double perovskite Sr$_{2}$YSbO$_{6}$ by HSE -> calculated bandgap 5.85 eV
Nb-Ir-In compound NbIrIn (space group P-62m), (10-10) slab, 13.3 Å thick layer by HSE -> calculated bandgap 0.00 eV
Y$_{6}$C$_{2}$NTe$_{3}$ (space group C2/m) by r²SCAN+SOC -> calculated bandgap 0.00 eV
Sn6S2SeTe3 (space group C2/m), (010) surface, 6.4 Å film by HSE -> calculated bandgap 0.00 eV
BaPd2Ga (space group P63/mmc), (10-10) surface, 11.4 Å film by HSE -> calculated bandgap 0.00 eV
zirconium gold arsenide Zr$_{4}$AuAs (space group P4/mcc), (101) slab, 4.2 Å thick layer by HSE -> calculated bandgap 0.00 eV
AlInN2 (space group Cmmm) by vdW-DF-cx -> calculated bandgap 1.43 eV [experimental value: Al0.5In0.5N (alloy, wurtzite, P63mc): optical gap 2.56 eV (film, sputtered on sapphire, degenerate n-type 10^20-10^21 cm-3, Burstein-Moss shifted)]
SnSe (space group Cc) by HSE -> calculated bandgap 0.96 eV [experimental value: SnSe (orthorhombic distorted rocksalt): band gap 0.9 eV]
Br6Rb2W (111) (space group Fm-3m, cubic), t_film = 17.9 Å by r²SCAN+SOC -> calculated bandgap 0.00 eV
cesium vanadium iodide CsVI$_{3}$ (space group P6$_{3}$/mmc) by PBEsol+DMFT (remark: not the ground state) -> calculated bandgap 2.32 eV
Cs2NaScH6 (space group Fm-3m), (110) surface, 9.4 Å film by N12-SX -> calculated bandgap 3.92 eV
Co-Pd-Ni compound Co$_{2}$PdNi (space group I-4m2), (100) slab, 3.6 Å thick layer by PBEsol+DMFT -> calculated bandgap 0.00 eV
mercury tin selenide HgSnSe (space group P3m1), (11-20) slab, 10.3 Å thick layer by HSE -> calculated bandgap 1.37 eV
VTlF2 (space group R-3m) by HSEsol -> calculated bandgap 0.00 eV
open-framework Si (Si24) by HSE -> calculated bandgap 1.03 eV [experimental value: band gap 1.3 eV (open-framework Si24, quasidirect)]
hafnium selenide HfSe$_{3}$ (space group P2$_{1}$/m) by HSE06+D3 -> calculated bandgap 1.01 eV [experimental value: optical gap 1.02 eV (ZrSe3 type, diffuse reflectance spectroscopy)]